Simulation summary

Compound & Symmetry & Case & Functional & Remark & Result & measured \\
\hline
Ni1 Th1 (101) surface & P2$_1$/m & treated as non-magnetic & DFT (PBE) & - & surface energy 1.2 J/m2 & - \\
Ba1 Ni1 Si2 (110) surface & Cmcm & treated as non-magnetic & DFT (r2SCAN) & - & work function 2.1 eV & - \\
Ni2ZnGe & Fm-3m & - & DFT (r2SCAN) & - & energy of formation -0.2 eV/atom & - \\
RbLiBi2O6 & R3 & - & DFT (r2SCAN) & - & net moment 0.0 μB/atom & - \\
Fe1 Ru1 Si1 Ti1 (110) surface & F-43m & treated as non-magnetic & DFT (r2SCAN) & - & work function 4.4 eV & - \\
Fe3Al & Fm-3m & - & DFT (r2SCAN) & - & volume 12 Å³/atom & - \\
Cs1 La1 Te2 & R-3m & - & r²SCAN+rVV10 & - & net moment 0.0 μB/atom & - \\
rock salt VH (210) surface & Fm-3m & - & DFT (r2SCAN) & - & surface energy 1.7 J/m2 & - \\
Al1 Cu1 Te2 & Pmc2$_1$ & - & DFT (r2SCAN) & - & net moment 0.0 μB/atom & - \\
wurtzite AlP (10-10) surface & - & - & r²SCAN+rVV10 & - & ionization energy 5.9 eV & - \\
RaCaSbH & P4/nmm & - & hybrid DFT (HSE06) & - & theoretical band gap 1.1 eV & - \\
O4 Rh1 V1 & Cmcm & Ge incorporated on the vanadium sublattice (Ge$_\text{V}$) & DFT (r2SCAN) & - & width of the defect's emission band at half its height, at 300 K 0.16 eV & - \\
HfO2: monoclinic HfO2 with 1 Ag, 1 F and 1 H added, in charge state +2, structure c6c303 & - & - & our DFT code (PBEsol) & - & energy from the start -1.22 eV & - \\
Cu5 Se3 Tl1 & P4/mmm & temperature: 800 & PET-MAD corrected by r²SCAN, by heating in classical dynamics & - & temperature of its mean structure's first change of symmetry in dynamics under a potential corrected by DFT 525 K & - \\
O4 U1 (001) surface & I4/mmm & - & HSE06, with the vacuum from r²SCAN+rVV10 & - & ionisation energy by HSE06 8.98 eV; electron affinity by HSE06 7.18 eV & - \\
InP: the InP(110) surface with 2 O and 1 S added, structure eee3bc & - & - & our DFT code (PBEsol) & - & energy from the start -0.52 eV & - \\
Na2ZrCl6 & R-3 & - & r²SCAN+rVV10 & - & density 2.53 g/cm³; energy above competing phases -23 meV/atom; cohesive energy 3.97 eV/atom & Na2ZrCl6 (P-3m1): density 2.34 g/cm³ \\
B4 Er1 Ni1 & Pbam & H in an interstitial position (H$_\text{i}$) & DFT (r2SCAN) & 4f moments left out & binding energy of one added H atom -1.01 eV; volume that one added H atom takes up 2.4 Å³; change of the cell's net moment with one H atom added 0.00 μB & - \\
K1 Pt1 (100) surface & Cmcm & - & DFT (PBE) & - & surface energy 0.3 J/m2 & - \\
SnS doped to 10^20.3 cm⁻³ with sodium and grown at 700 °C with the anion chemical potential a fraction 1 of the way from the anion-poor to the anion-rich limit & - & - & VASP (PBEsol with hybrid band edges) & - & log10 of the holes per cm³ 20.31; acceptor level 0.00140 eV; log10 of the solubility per cm³ 20.55; supersaturation -0.135 eV & - \\
La1 Sb1 Zr1 & I4/mmm & - & r²SCAN+rVV10 & - & volume 28 Å³/atom & - \\
L21 Ni$_2$TiGa (331) surface & - & treated as non-magnetic & DFT (r2SCAN) & - & surface energy 2.1 J/m2 & - \\
Be3 Cd1 Se4 & I-42m & - & GW (G0W0 from r²SCAN) & - & theoretical band gap 4.2 eV & - \\
Ga1 Hf11 N12 & R3m & - & DFT (PBEsol) & - & density 13.26 g/cm³; states at Fermi level 0.26 per eV per atom & - \\